DFT results

* BaSnTeO6 [P312, trigonal]: DFT (r2SCAN) (remark: signs depend on the cell's orientation) electronic contribution to the Pockels coefficient r41 0.00 pm/V, electronic contribution to the Pockels coefficient r22 -0.13 pm/V
* Zn3Se2S [Cc, monoclinic]: DFT (r2SCAN) (remark: signs depend on the cell's orientation) electronic contribution to the Pockels coefficient r33 2.20 pm/V, electronic contribution to the Pockels coefficient r11 -1.54 pm/V, electronic contribution to the Pockels coefficient r62 1.54 pm/V, electronic contribution to the Pockels coefficient r21 1.54 pm/V, electronic contribution to the Pockels coefficient r42 -1.10 pm/V, electronic contribution to the Pockels coefficient r51 -1.09 pm/V
* MgGaAlS4 [I-4, tetragonal]: DFT (r2SCAN) (remark: signs depend on the cell's orientation) electronic contribution to the Pockels coefficient r41 1.53 pm/V, electronic contribution to the Pockels coefficient r63 1.58 pm/V, electronic contribution to the Pockels coefficient r51 -0.02 pm/V, electronic contribution to the Pockels coefficient r13 -0.02 pm/V
* GaO [P41212]: DFT (r2SCAN) (remark: signs depend on the cell's orientation) electronic contribution to the Pockels coefficient r41 0.00 pm/V